First-principles data

* CdMg2Ni (space group Fm-3m): r²SCAN bulk modulus B 72 GPa
* Co3Fe2Pt (space group P-3m1): WC net magnetization 1.72 Bohr magnetons per atom
* CdHg4SeTe4 (space group Imm2): SevenNet-l3i5 (machine-learned potential) bulk modulus B 35 GPa
* BaCaO6Ti2 (space group Pmm2): TASK computed min. direct gap 3.314 eV
* Mn2P (space group P63/mmc): PET-OMat-S (machine-learned potential) (remark: without LO-TO splitting) maximum zone-center phonon frequency (no LO-TO splitting) 414 cm^-1
* Fe5Si7 (space group I4mm): MS-PBEl net magnetization 0.42 Bohr magnetons per atom
* HfNaNbO6Sr (space group F-43m): r²SCAN a 8.063 Å, crystal density 6.058 g/cm³, mean NN distance 2.160 Å
* MgZr3Ir2NiZn2 (space group Amm2): HSE formation energy -0.64 eV per atom